Calculated properties

1. tetragonal ordered AlSb0.8As0.2 (I-4): PBE (remark: doubtful) electron band mass 0.08 m_0
2. Tl2ZnTiS4 (C2/m), +4.5% shear strain between [100] and [010]: PBE (remark: doubtful) electron band mass 0.58 m_0
3. tetragonal CdO2Sn (P4/nmm), P = 3 GPa: rev-vdW-DF2 electron band mass 0.61 m_0
4. monoclinic AlB7N8 (Cm), P = 2 GPa: GLLB-SC electron band mass 1.69 m_0
5. hexagonal ordered Hg0.5Zn0.5S (P6_3mc): PBEsol electron band mass 0.06 m_0
6. monoclinic STeW (Cm), uniaxial [100] strain of -1.6%: LDA (remark: doubtful) electron band mass 0.54 m_0
7. orthorhombic GeN4Si2 (Imma), ε_biax = -0.8% in the (001) plane: GFN1-xTB (tight binding) electron band mass 0.35 m_0
8. cubic HfO6SnSr2 (Fm-3m), P = 6 GPa: r2SCAN electron band mass 0.37 m_0
9. monoclinic O9Pb3SnTi2 (Pm), uniaxial [010] strain of +1.6%, laterally clamped: PBE electron band mass 1.47 m_0
10. orthorhombic AlCdInO4 (Imma), ε_biax = +3% in the (001) plane: PBE electron band mass 0.21 m_0
11. monoclinic ordered BeZn0.5Cd0.5O2 (Pm): PBE electron band mass 0.31 m_0
12. trigonal ordered WS1.5Te0.5 (P-3m1), P3m1 ordering, 5% unlike pairs: LDA (remark: doubtful: the gap is so narrow that the bands may be inverted) electron band mass 0.83 m_0
13. monoclinic NbO5Ta (P2/m), ε_biax = -1% in the (100) plane: PBEsol (remark: doubtful) electron band mass 0.71 m_0
14. monoclinic ordered GeS0.25Se0.75 (Pm): rVV10 (remark: doubtful) electron band mass 0.29 m_0
15. monoclinic GeN2OSi (P2_1), ε_biax = +0.75% in the (100) plane: PBE electron band mass 0.42 m_0
16. monoclinic FeRuS4 (P2/m): PBE electron band mass 0.59 m_0
17. tetragonal ordered Ga0.25Al0.75N (P-4m2), ε_biax = -1.2% in the (110) plane: PBEsol electron band mass 0.37 m_0
18. tetragonal La2MgO4 (I4/mmm), uniaxial [110] strain of +2.4%: PBE+rVV10L electron band mass 0.58 m_0
19. tetragonal ordered SrHf0.5Ti0.5O3 (I4/m): r2SCAN (remark: doubtful) electron band mass 0.84 m_0
20. orthorhombic GeO4Zr (Cmmm): PBE electron band mass 0.35 m_0
21. monoclinic ordered LuTa0.5Nb0.5O4 (C2): r2SCAN electron band mass 3.26 m_0
22. trigonal Al3AsP2 (P3m1): PBE electron band mass 0.33 m_0
23. monoclinic GeHfN4Sn2 (Cm): PBE electron band mass 0.52 m_0
24. tetragonal MgO4W (I4_1/amd): PBE electron band mass 1.81 m_0